Calculated properties

Formula  Symmetry  Case  Functional  Remark  Result
Cr4CH2  Pbam  (111) surface  r2SCAN  -  work function 4.55 eV
Mg2Ta8VBe36C28  P4/mmm  -  r2SCAN  -  volume per atom 8.0 Å³/atom
MgTiWO6  P3  (10-11) surface  r2SCAN  -  surface energy per unit area 1.20 J m-2
Mn5Fe2S8  Cm  -  r2SCAN  -  total magnetic moment per atom 1.00 μB per atom
Al3BC3  Pnma  -  r2SCAN  -  total magnetic moment per atom 0.00 μB per atom
MgMn2B4  Immm  (001) surface  r2SCAN  -  surface energy per unit area 2.73 J m-2
Sc2Te2Se  C2/m  -  r²SCAN+rVV10  -  total magnetic moment per atom 0.00 μB per atom
In2SiS5  C2  spin-paired calculation  r²SCAN+rVV10  -  crystal density 3.71 g cm⁻³; cohesive energy 3.89 eV atom⁻¹
ZrGaSi2  Imma  -  r2SCAN  -  heat of formation -0.44 eV atom⁻¹
Ag2Sr2O3  P21/c  -  the learned potential PET-MAD, at its own relaxed structure and not DFT's  -  MLIP-relaxed volume 16.48 Å³/atom; ML-potential energy of formation for structures optimised with the same potential -1.701 eV atom⁻¹; machine-learned force field energy above the hull of competing phases at MLFF-optimised geometries 118 meV/atom
CsLiCo2Si4O10F2  C2/m  -  r²SCAN+U+rVV10  -  bulk modulus K 71 GPa
Ti15VO24  P1  -  r²SCAN+U  -  heat of formation -3.11 eV atom⁻¹
CaIrAl2  Cmcm  -  r2SCAN  -  volume per atom 20.1 Å³/atom
KLi4Ba3H11  P2_12_12_1  -  diffusion Monte Carlo on cohesion (with LDA's fixed nodes)  -  atomisation energy per atom calculated with diffusion QMC 2.60 eV atom⁻¹
BaB2C4 (001) surface  C2  -  r2SCAN  -  work function 2.09 eV
Li26AgBi9  P6_3/mcm  -  HSE06  without spin-orbit coupling  calculated bandgap 0.63 eV